DFT results

Within r2SCAN+rVV10, α-Ga(001)/cubic GaAs(110) (remark: this method failed a lab check: work of separation) is found to have a work of separation of 0.821 J/m². Within r2SCAN+rVV10, I41/amd Mo2N(001) on Fm-3m Ca(100) is found to have a work of separation of 1.83 J/m², a shortest distance across of 2.41 Å and a contact potential of 0.795 eV. Within r2SCAN+rVV10, cubic BP(111)B/hexagonal ZnO(0001)A is found to have a work of separation of 3.73 J/m², a shortest distance across of 1.48 Å and an interface dipole of 1.94 eV. C2/m Ni3Sn4(100) on R-3m As(0001) was studied in r2SCAN+rVV10, where its work of separation equals 1.44 J/m², its shortest distance across equals 2.20 Å and its contact potential equals -0.230 eV.